Compound	Symmetry	Case	Functional	Result
Cd4SSeTe2	P3m1	+0.75% isotropic strain within the (0001) plane	GGA-PBE	E$_{strain}$ 0.655 meV per atom; average of the two in-plane principal stresses (tension taken as positive) 0.520 GPa
WCo$_{3}$PtNi$_{3}$	P-4m2, #115	-1% strain applied along the [110] axis	EAM (force field)	cell volume per atom 11.8 Å3/atom